{"compound": "HfTi2N3Cl3", "space_group": "P2/c", "system": "temperature: 300", "method": "r2SCAN+rVV10", "r2SCAN Boltzmann-transport lattice thermal conductivity κl along the best-conducting direction at 300 K [W/m·K]": 10.68, "direction-averaged phonon thermal conductivity of the isotopically pure crystal at 300 K from the Boltzmann transport equation with r2SCAN [W/m·K]": 6.69, "4-phonon to total scattering rate ratio for heat-carrying modes (phonon BTE, r2SCAN, 300 K) [%]": 10, "mean free path above which phonons carry half of the heat at 300 K (Boltzmann transport, r²SCAN) [nm]": 67.8}